First-principles data

SnVCl6 (P-31c)
functional: r2SCAN+U+rVV10
mean Bader atomic volume of tin: 12.8 Å³
mean Bader atomic volume of vanadium: 10.9 Å³
mean Bader atomic volume of chlorine: 29.2 Å³

V3W3Mo2 (Immm)
functional: DFT (r2SCAN)
mean Bader atomic volume of vanadium: 10.3 Å³
mean Bader atomic volume of tungsten: 18.5 Å³
mean Bader atomic volume of molybdenum: 15.8 Å³

MgAuP (P3m1)
functional: DFT (r2SCAN)
mean Bader atomic volume of magnesium: 6.3 Å³
mean Bader atomic volume of gold: 28.8 Å³
mean Bader atomic volume of phosphorus: 25.2 Å³

ScAgZnSn (Pmmm)
functional: DFT (r2SCAN)
mean Bader atomic volume of scandium: 11.8 Å³
mean Bader atomic volume of silver: 21.7 Å³
mean Bader atomic volume of zinc: 17.6 Å³
mean Bader atomic volume of tin: 25.6 Å³

BaNi3Sb2 (C2/m)
functional: DFT (r2SCAN)
mean Bader atomic volume of barium: 28.1 Å³
mean Bader atomic volume of nickel: 14.3 Å³
mean Bader atomic volume of antimony: 27.6 Å³

TlHgAlF6 (Imma)
functional: DFT (r2SCAN)
mean Bader atomic volume of thallium: 30.1 Å³
mean Bader atomic volume of mercury: 17.7 Å³
mean Bader atomic volume of aluminum: 3.0 Å³
mean Bader atomic volume of fluorine: 13.9 Å³

Mg2In6Ga (C2/m)
functional: DFT (r2SCAN)
mean Bader atomic volume of magnesium: 8.7 Å³
mean Bader atomic volume of indium: 28.9 Å³
mean Bader atomic volume of gallium: 28.3 Å³

C6S4I4 (P-1)
functional: r2SCAN+rVV10
mean Bader atomic volume of carbon: 10.8 Å³
mean Bader atomic volume of sulfur: 24.3 Å³
mean Bader atomic volume of iodine: 43.2 Å³

Cu4Au2Ga (Cmmm)
functional: DFT (r2SCAN)
mean Bader atomic volume of copper: 11.9 Å³
mean Bader atomic volume of gold: 20.1 Å³
mean Bader atomic volume of gallium: 12.1 Å³

Na2Cr2AsSe6 (C2/m)
functional: DFT (r2SCAN)
mean Bader atomic volume of sodium: 9.9 Å³
mean Bader atomic volume of chromium: 10.6 Å³
mean Bader atomic volume of arsenic: 15.8 Å³
mean Bader atomic volume of selenium: 32.1 Å³

Rb3Tl3BaI8 (R-3m)
functional: r2SCAN+rVV10
mean Bader atomic volume of rubidium: 30.5 Å³
mean Bader atomic volume of thallium: 34.5 Å³
mean Bader atomic volume of barium: 29.4 Å³
mean Bader atomic volume of iodine: 57.8 Å³

CuMnPdO4 (Imma)
functional: r2SCAN+U
mean Bader atomic volume of copper: 12.7 Å³
mean Bader atomic volume of manganese: 8.0 Å³
mean Bader atomic volume of palladium: 11.1 Å³
mean Bader atomic volume of oxygen: 11.4 Å³